Calculated properties

Q: What does HSE06 on r2SCAN+rVV10 geometries give for a slab model of the monoclinic ZrO$_2$ (111) surface (P21/c, free-standing, 2 cation layers) (clean surface) (remark: not checked against measurements)?
A: The surface energy (mean of both faces) is 1.2 J/m², the energy relative to the bulk monoclinic (P21/c) phase is 941.3 meV per cation and the magnitude of the difference between its faces' vacuum levels is 0.00 eV.

Q: What does LAK on r2SCAN geometries give for an O atom (bonded to 1 In, 1 Ga and 2 Zn at 1.89 to 2.52 Å) in a-In–Ga–Zn–O with cation ratio In:Ga:Zn = 2:1:3 (pristine, quenched model 1) (remark: such values missed their lab check; a learned potential made the glass; the sign means little, as η is near 1)?
A: The quadrupole coupling C_Q of ¹⁷O is 3.31 MHz.